ZrHfSe2Te2, free-standing 2D crystal / SevenNet-0 (machine-learned potential) (remark: doubtful: the cell and its end members may not have kept one structure) / energy of mixing from HfSeTe and ZrSeTe as such sheets: -0.192 meV/atom